DFT results

Q: What does DFT (r2SCAN) give for Mn2Pd5Pt in Pbam?
A: The Vzz at the Pt nucleus is -3.55 ×10²¹ V/m² and the η of the EFG at Pt is 0.14.

Task: estimate the DFT (r2SCAN) result for BaIrSbO6 in P312.
Answer: Vzz at the Ir nucleus -35.1 ×10²¹ V/m² and η of the EFG at Ir 0.00

Task: estimate the DFT (r2SCAN) result for CaLaPdAu in Amm2.
Answer: Vzz at the La nucleus -1.12 ×10²¹ V/m²

Q: What does DFT (r2SCAN) give for SrAuGe3 in I4mm?
A: The Vzz at the Au nucleus is -6.42 ×10²¹ V/m² and the η of the EFG at Au is 0.00.

Task: estimate the DFT (r2SCAN) result for YSc3Pt4 in P4/mmm.
Answer: Vzz at the Pt nucleus 4.52 ×10²¹ V/m² and η of the EFG at Pt 0.42

Task: estimate the r²SCAN+rVV10 result for C12H8Br2N2O2Os in Pc.
Answer: Vzz at the Os nucleus 39.2 ×10²¹ V/m², η of the EFG at Os 0.04, Os NQCC (absolute value) 815 MHz and highest NQR transition frequency for Os 407 MHz

Q: What does DFT (r2SCAN) give for Sc2PdPtGa4 in Amm2?
A: The Vzz at the Pt nucleus is 12.5 ×10²¹ V/m² and the η of the EFG at Pt is 0.08.

Task: estimate the DFT (r2SCAN) result for Na2OsO5(O2) in P2_1.
Answer: Vzz at the Os nucleus -45.6 ×10²¹ V/m², η of the EFG at Os 0.56, Os NQCC (absolute value) 949 MHz and highest NQR transition frequency for Os 499 MHz

Q: What does DFT (r2SCAN) give for Sr2PdPtGa4 in Amm2?
A: The Vzz at the Pt nucleus is 19.1 ×10²¹ V/m² and the η of the EFG at Pt is 0.50.

Task: estimate the DFT (r2SCAN) result for Ba2Au4Ge5 in Fmmm.
Answer: Vzz at the Au nucleus -13.6 ×10²¹ V/m² and η of the EFG at Au 0.83

Q: What does DFT (r2SCAN) give for Y6Au2C in P2_1/c?
A: The Vzz at the Au nucleus is 8.58 ×10²¹ V/m², the η of the EFG at Au is 0.42, the Au NQCC (absolute value) is 114 MHz and the highest NQR transition frequency for Au is 58.4 MHz.

Task: estimate the DFT (r2SCAN) result for Pd4Pt2B in Fddd.
Answer: Vzz at the Pt nucleus 3.53 ×10²¹ V/m² and η of the EFG at Pt 0.80